* hydroxylated monoclinic HfO₂(001) surface (7.6 bridging OH/nm²), surface Hf atom (bonded to 6 O, and to F of the adsorbate; 1.1 Å below the adsorbate-free surface's top heavy atom) beside intact adsorbed MoF6, surface concentration Γ = 0.95 nm⁻²: HSE06 ΔSCF on r2SCAN+rVV10 geometries (remark: its lab check passed, but had no case like this; its calibration, in a metal, may not carry over; at best metastable, as a reacted form is lower; less sure for a transition metal in a compound) Hf 4f7/2 BE (vs. E_vac of the adsorbate-free surface, one-point calibration to experiment) 21.89 eV
* α-SiO₂ (cristobalite) (101) functionalized with 4.9 NH₂ groups per nm², etch step (*O)3SiF + HCl(g) → (*O)2SiClF + *OH (HCl breaking the Si-O back bond), 1.63 nm² surface cell: r2SCAN+rVV10 (remark: a proton is already shared or passed in the adsorbed state; the surface is metastable, as it has a lower form) ZPE correction to Ea (adsorbed state → TS) 0.00 eV, zero-point vibrational energy (ZPVE) correction to the pre-reaction adsorption energy 0.12 eV
* wurtzite gallium mononitride, P–Mn complex (PN–MnGa), charge 0, spin 2, about C3v symmetry, nucleus: Mn with 3 N at 1.99 Å and 1 P at 2.24 Å, part of the defect and with the most spin: DD-PBE0 on HSE06 geometries local spin population from Voronoi analysis 3.839 electrons
* the reaction RhCl3* → RhCl2* + Cl* on Rh(111) precovered with 9.9 Si per nm², 1.01 nm² cell: harmonic transition-state theory on RPBE//rev-vdW-DF2 (remark: may be too fast, as any rise to the separated fragments isn't counted) log10 of the reaction probability per gas-surface collision at 300 °C 0.0
* wurtzite AlN (space group P63mc), Tc on Al's site, charge +2, spin 1, about C3v symmetry, nucleus: Al with 4 N at 1.86 to 1.96 Å, 3.18 Å from the atom with the most spin, mean of 6 alike: r2SCAN on HSE06 geometries (remark: the isotropic part lacks core polarization) ²⁷Al isotropic hyperfine coupling constant 9.41 MHz, axial part b of the aluminum-27 hyperfine interaction (A∥ = A_iso + 2b) 1.27 MHz
* hydroxylated α-Al2O3(1-102), with 4.1 terminal OH and 4.1 bridging OH per nm², after replacing 5.8 OH per nm² by Br, removal of one surface atom as AlBr3(g), 1.22 nm² cell: r2SCAN+rVV10 (remark: not checked against measurements; a rebuilt layer, which a real surface needn't reach; an upper bound; the starting surface has a lower form) removal energy at the easiest site found, with any ligands taken from the surface 4.36 eV
* reaction Ru(Me-amd)2(CO)2* + O* → Ru(Me-amd)(CO)2* + CH3NC(CH3)(O)NCH3* on Ru(0001), Me-amd: N,N'-dimethylacetamidinate: RPBE//rev-vdW-DF2 (remark: the saddle is only one stage's, and another may be higher; the barrier may be far too high, as the path may not begin at the reactant's lowest pose; DFT didn't follow the whole path) reaction barrier referenced to the separately adsorbed reactants 2.17 eV
* titanium disilicide (TiSi₂) (space group Fddd), free-standing 0.62 nm thick (010) film, a < b < c, 9 atomic layers thick, both surfaces Si-terminated and cut 0.72 Å above the next Ti layer, ordered H adlayer of 4.9 atoms/nm² on the top surface: r2SCAN meta-GGA N(EF) per atom of the conductor 0.334 states/(eV atom)
* adatom of chlorine on the (111)-oriented molybdenum surface, Cl areal density 1.9 nm⁻², minimum-energy site: r2SCAN+rVV10 on rescaled rev-vdW-DF2 geometries (remark: the same calculation in rev-vdW-DF2 missed its lab check on pure metals) E_ads(Cl) with μ_Cl = E(HCl, g) − ½ E(H₂, g), negative if exothermic -2.32 eV
* In₂O₃ with an amorphous structure, O atom (of a hydroxyl; neighbours In at 2.21 Å (which has 5 O), In at 2.30 Å (5 O), In at 2.37 Å (6 O); H at 0.988 Å; 0.99 Å from the defect) at interstitial H (charge -1; as a hydroxyl; nearest metals In at 2.3 Å, In at 2.6 Å, In at 2.7 Å, In at 2.9 Å and In at 3.0 Å): LAK on r2SCAN geometries (remark: such values missed their lab check; a learned potential made the glass; metals trap two of the electrons, and in HSE06 such forms are almost never as stable as charge +1; includes a lasting rearrangement of the glass) C_Q(¹⁷O) -6.35 MHz, electric field gradient asymmetry parameter 0.38
* 3C-SiC (space group F-43m), W on Si's site, neutral, 2 unpaired electrons: HSE06 (partly with r2SCAN force constants) + T-matrix and Boltzmann transport (remark: the same calculation in r2SCAN missed its lab check; leaves out scattering by the defect's spin or reorientation; rough, as it's largely extrapolated to long waves; from a small supercell, whose images affect the defect strongly) phonon heat conductivity for 1 × 10²¹ defects per cubic centimeter at room temperature 48.3 W/(m K)
* hafnium zirconate (HfZrO₄) (space group Pc), Ti–F complex (TiHf–FO), chemically ordered alloy, most stable configuration at every charge state: DD-r2SCAN (remark: not checked against measurements) Ω_rel at q = 0 -1.3 Å^3
* BiSbTe₃ (space group P2/m), Ca replacing Sb (CaSb), ordered compound, μi set to the pure elements: rev-vdW-DF2 with HSE06 band edges (remark: an unsure finite-size correction; not checked against measurements) midgap formation energy -2.83 eV, ground-state defect charge for EF − EV = Eg/2 -1 e